At the r2SCAN on HSE06 geometries level, interstitial Pt in alpha-Al2O3 in R-3c (charge -1, spin 1/2, about C1 symmetry, nucleus: Al with 5 O at 1.84 to 1.94 Å, 2.29 Å from the atom with the most spin) (remark: this charge is never the stable one) shows a quadrupole coupling eQVzz/h of ²⁷Al of -11.8 MHz and a net spin on the atom (in its Voronoi cell) of 0.073 electrons.
According to PBEsol on HSE06 geometries, Sc on Al's site next to a vacancy of N in wurtzite AlN in P63mc (charge +2, spin 1/2, about Cs symmetry, nucleus: Al with 4 N at 1.88 to 1.93 Å, 5.36 Å from the atom with the most spin, mean of 2 alike) has a quadrupole coupling eQVzz/h of ²⁷Al of 3.62 MHz and a net spin on the atom (in its Voronoi cell) of 0.005 electrons.